DFT results

PtRb2Br4 (P4/mmm) / r2SCAN+rVV10 / magnetic moment 0.00 μB/atom